First-principles data

When an O atom (bonded to 2 Ga and 1 Zn; 3.67 Å from the defect) at interstitial H (charge -1; as H on metal; nearest metals Zn at 1.7 Å, Ga at 1.8 Å, Zn at 2.7 Å, Ga at 2.9 Å and Zn at 3.0 Å) in InGaZnO₄ in the amorphous state is calculated with DFT (r2SCAN) (remark: such values missed their lab check; a learned potential made the glass; usually not the lowest form at this charge), the oxygen-17 quadrupolar coupling C_Q is 5.38 MHz and the η (EFG) is 0.43.